rigid-ion Morse (force field) gives LiZn$_{2}$AlO$_{4}$ in I$\bar{4}$2m, no. 121 a Hill shear modulus of 38.99 GPa, a VRH Young's modulus of 107.1 GPa, an elastic stiffness constant C$_{11}$ of 158.8 GPa, an elastic stiffness constant C$_{12}$ of 125.8 GPa, an elastic stiffness constant C$_{13}$ of 132.9 GPa and an elastic stiffness constant C$_{33}$ of 169.8 GPa.